First-principles data

Compound & Space group & Case & measured & Functional & Remark & Result \\
\hline
YNiCuSi2 & I-4m2 & (100) surface, 9.8 Å film & - & DFT (LDA) & - & theoretical VBM–CBM gap 0.00 eV \\
NbWMo$_{2}$Se$_{8}$ & Cm & neutral antisite Se on the Mo sublattice (site 2 of 2), 24 atoms per supercell & - & rVV10 & - & mean density of states in a window of roughly ±0.4 eV centred on E$_{F}$ 0.529 states/eV per atom \\
ordered Ba$_{0.5}$Sr$_{0.5}$In$_{2}$O$_{4}$ & Pm & - & - & DFT-HSE06 & - & median photon energy hν for optical transitions 10.27 eV; enthalpy of mixing ΔH$_{mix}$ from the P21/m end members BaIn$_{2}$O$_{4}$ and SrIn$_{2}$O$_{4}$ 5.663 meV per atom \\
Mg$_{2}$In$_{6}$Ga & Immm & - & - & DFT-r2SCAN & - & density 6.265 g/cm3; mean nearest-neighbour (NN) spacing 3.155 Å; unit-cell parameter a 4.454 Å; lattice parameter b 9.719 Å; cell length c 9.885 Å; average distance between Mg and its 12 nearest neighbours 3.227 Å \\
NbV$_{4}$Fe$_{5}$ & P4/mmm & (110) slab, t$_{film}$ = 7.9 Å & - & DFT-PBEsol & - & mean density of states in a window of roughly ±0.2 eV centred on E$_{F}$ 0.815 states/eV per atom; maximum local spin moment 0.000 μB \\
K$_{2}$LiScCl$_{6}$ & I4/m & - & - & DFT-PBEsol & doubtful & hole eff. mass (directional harmonic avg.) 1.837 mₑ \\
wurtzite-stannite MgCu$_{2}$SiS$_{4}$ & - & Sb replacing Si, on 1 of 4 sublattice sites & - & WC & - & total magnetization of the cell 0.992 μB; maximum local spin moment 0.183 μB \\
Pd$_{6}$AuZn$_{2}$ & Fmmm & (010) slab, t$_{film}$ = 10.9 Å & - & HSEsol & - & mean density of states in a window of roughly ±0.2 eV centred on E$_{F}$ 0.353 states/eV per atom \\
FeCu3O6 & Cmmm & N substituting for O (4-fold site), 1 in 18 & - & DFT-r2SCAN & not the ground state; doubtful & mean density of states in a window of roughly ±0.4 eV centred on E$_{F}$ 0.340 states/eV per atom; DOS spin polarization near E$_{F}$ -2.98 %; total magnetization of the cell 10.75 μB; maximum local spin moment 3.299 μB \\
ordered MgSe$_{0.25}$S$_{0.25}$Te$_{0.5}$ & I$\bar{4}$ & - & - & DFT-HSE06 & - & elastic Debye temperature θ$_{D}$ 239.8 K \\
OsO$_{2}$Cl$_{2}$ & I4/mmm & - & - & DFT (LDA) & - & magnetization M 0.00 Bohr magnetons per atom \\
SiO$_{2}$ & C2/c & Br replacing O (site 1 of 3), doped with 4.17% bromine & - & DFT-HSE06 & - & average distance from the impurity site to the 2 nearest atoms 2.499 Å; lattice volume change on a per-atom basis 6.408 % \\
ordered In$_{0.5}$Ga$_{0.375}$Al$_{0.125}$Se & P$\bar{4}$2m & neutral vacant Se site (next to 1 Al and 1 Ga), 32 atoms per supercell & - & OFR2 & - & mean density of states in a window of roughly ±0.4 eV centred on E$_{F}$ 0.158 states/eV per atom \\
Ni$_{6}$BSi$_{2}$ & P31m & neutral vacant Si site, relative to the pure elements, supercell of 27 atoms & - & AM05 & doubtful: it includes the strain energy of another functional's geometry & defect formation enthalpy ΔH$_{f}$ 3.38 eV \\
NbCuAl$_{2}$ & P4/mmm & neutral vacant Cu site, 32 atoms per supercell & - & DFT-r2SCAN & - & mean radial shift ⟨Δr⟩ of the defect's first neighbours (negative if inward) 0.001 Å; maximum atomic displacement in the host lattice 0.012 Å \\
Y2Ge3N4O3 & P-421m & (100) surface, 3.9 Å film & - & HSEsol & - & theoretical VBM–CBM gap 2.89 eV \\
Mo$_{2}$RhNi & P4/mmm & - & - & PET-OMat-S (machine-learned potential) & - & volume 14.0 A^3/atom \\
Sc$_{3}$Pd$_{2}$ & P4/mmm & - & - & DFT-PBEsol & - & bulk modulus B$_{0}$ 95 GPa \\
Hf$_{4}$Zr$_{3}$C$_{7}$ & Cm & - & - & r²SCAN+D3(BJ) & - & mean density of states in a window of roughly ±0.4 eV centred on E$_{F}$ 0.133 states/eV per atom \\
TiS3 & P21/m & Co substituting for Ti, 25% Co & - & r²SCAN+rVV10 & - & total magnetization of the cell 1 μB; maximum local spin moment 0.887 μB \\
ScHfIrRh & F-43m & - & - & SOGGA & - & mean density of states in a window of roughly ±0.4 eV centred on E$_{F}$ 0.632 states/eV per atom \\
ordered Ga$_{0.25}$Al$_{0.75}$As & Pmm2 & Cd replacing Al (site 1 of 2), on 1 of 12 sublattice sites & undoped Ga0.25Al0.75As (alloy, F-43m): band gap 2.0 eV (300 K, indirect, Schottky barrier photoresponse) & TPSS & - & theoretical largest spacing between adjacent energy levels near the Fermi level 1.421 eV; theoretical energy gap between occupied and unoccupied states 0.000 eV \\
Ca$_{3}$Sc$_{2}$HfAs$_{6}$ & C2/m & (010) slab, t$_{film}$ = 17.7 Å & - & DFT-r2SCAN & - & mean nearest-neighbour (NN) spacing 2.721 Å; geometric slab thickness excluding atomic radii 16.57 Å; min. internuclear distance 2.569 Å \\
ZrMnGa5 & P4/mmm & neutral Ga vacancy (12-fold site), 28-atom cell & - & DFT-HSE06 & - & mean density of states in a window of roughly ±0.4 eV centred on E$_{F}$ 0.326 states/eV per atom; DOS spin polarization near E$_{F}$ -7.65 %; total magnetization of the cell 11.49 μB; maximum local spin moment 3.449 μB \\